Calculated properties

CoTi2O5 (Cmcm)
functional: r2SCAN+U
electron density-of-states effective mass: 6.6 m₀
effective density of states in the conduction band at room temperature: 4.2e+20 per cm³
ΔE to next CB (same spin): 0.00 eV
valence-band hole effective mass: 2.7 m₀
hole density-of-states effective mass: 3.6 m₀
effective density of states in the valence band at room temperature: 1.7e+20 per cm³

La3Ag4Zn2 (C2/m)
functional: r²SCAN
stiffness matrix element C11: 85.3 GPa
stiffness matrix element C12: 56.8 GPa
stiffness matrix element C13: 42.5 GPa
stiffness matrix element C22: 108 GPa
stiffness matrix element C23: 55.2 GPa
stiffness matrix element C33: 79.3 GPa

Rb5Au2Te (I4/mcm)
functional: r²SCAN
L* value: 50
a* coordinate in CIELAB color space: -11
CIELAB b*: -16
CIELAB chroma C*: 20

tetragonal Y2Rh5B2Sb (#127)
functional: r²SCAN
spectral reflectance R(λ) at 450 nm: 48 %
spectral reflectance R(λ) at 550 nm: 48 %
spectral reflectance R(λ) at 633 nm: 46 %
spectral reflectance R(λ) at 650 nm: 46 %

tetragonal LiBBr4 (#112)
functional: r2SCAN+rVV10
electron effective mass: 1.20 m₀

orthorhombic C7H7NO4Se (#19)
functional: r2SCAN+rVV10
ΔEf: -0.38 eV atom⁻¹

triclinic NbAsO4 (#2)
functional: r2SCAN+rVV10
E_above_hull: 40 meV/atom
crystal binding energy relative to isolated atoms: 5.75 eV atom⁻¹
calculated density: 4.74 g/cm3

tetragonal Nb4FeSi3 (#140)
functional: r²SCAN
⟨V_Bader⟩(Nb): 14.6 Å3
⟨V_Bader⟩(Fe): 12.4 Å3
⟨V_Bader⟩(Si): 16.7 Å3

TlCrTe2 (P-3m1)
functional: r2SCAN+rVV10
g(EF): 0.15 per eV per atom

hexagonal Y2Fe6Ge3 (#189)
functional: r²SCAN
electric field gradient Vzz at Y: -1.18 ×10²¹ V/m²
yttrium electric field gradient (EFG) asymmetry parameter: 0.90
electric field gradient Vzz at Ge: 2.36 ×10²¹ V/m²
germanium electric field gradient (EFG) asymmetry parameter: 0.34
magnitude of e²qQ/h at the Ge site: 11.2 MHz
frequency of the uppermost Ge NQR line: 1.85 MHz

Ti8C3N4 (C2/m)
functional: r²SCAN
g(EF): 0.26 per eV per atom

Na2AmCl6 (P42/mnm)
functional: HSE06
computed smallest direct gap: 1.90 eV

ZnMn3O6 (P21/c)
functional: r2SCAN+U
electron effective mass: 3.80 m₀

C20H18N4 (P-1)
functional: r2SCAN+rVV10
E_above_hull: 205 meV/atom
crystal binding energy relative to isolated atoms: 5.11 eV atom⁻¹
calculated density: 1.35 g/cm3

orthorhombic CrRhPt4 (#70)
functional: r²SCAN
density of states at the Fermi level with spin-orbit coupling: 1.30 per eV per atom
cohesion energy calculated with SO coupling: 5.09 eV atom⁻¹

Tl3MgCl5 (I4/mcm)
functional: r2SCAN+rVV10
electric field gradient Vzz at Mg: -0.46 ×10²¹ V/m²
magnesium electric field gradient (EFG) asymmetry parameter: 0.00
magnitude of e²qQ/h at the Mg site: 2.23 MHz
frequency of the uppermost Mg NQR line: 0.668 MHz